First-principles data

| formula | symmetry | theory | result |
|---|---|---|---|
| Rb2Ce2PuS6 | C2/m | r2SCAN+rVV10 | rubidium 4p occupation number per atom 6.0; occupied Rb 4p band center relative to the Fermi level -11.14 eV; cerium 5d occupation number per atom 1.9; cerium 4f occupation number per atom 1.1; occupied Ce 4f band center relative to the Fermi level -0.78 eV; plutonium 6d occupation number per atom 2.0 |
| SrCaMn₂O₆ | #65 | r2SCAN+U | manganese 3d occupation number per atom 4.8; band center ε_3d − E_VBM of occupied Mn states -4.33 eV; oxygen 2p occupation number per atom 5.1; band center ε_2p − E_VBM of occupied O states -2.56 eV |
| CaThGa₃ | #63 | DFT-r2SCAN | thorium 6d occupation number per atom 2.8; occupied Th 6d band center relative to the Fermi level -1.95 eV; thorium 5f occupation number per atom 0.4; occupied Th 5f band center relative to the Fermi level -1.49 eV; gallium 4s occupation number per atom 1.1; occupied Ga 4s band center relative to the Fermi level -6.54 eV |
| Sc₄InGeN₂ | #187 | DFT-r2SCAN | scandium 3d occupation number per atom 1.7; occupied Sc 3d band center relative to the Fermi level -2.56 eV; indium 5s occupation number per atom 1.2; occupied In 5s band center relative to the Fermi level -5.24 eV; indium 5p occupation number per atom 2.4; occupied In 5p band center relative to the Fermi level -2.31 eV |